TlAcTe2 [R-3m], gap: HSE06, wavelength: 589, thickness: 500 | HSE06 (with PBE's spin-orbit coupling added) | calculated difference between the minimum direct and fundamental band gaps including spin–orbit coupling 0.37 eV
RbH2IBr2 [Cm], gap: HSE06, wavelength: 589, thickness: 500 | HSE06 (with PBE's spin-orbit coupling added) | calculated difference between the minimum direct and fundamental band gaps including spin–orbit coupling 0.00 eV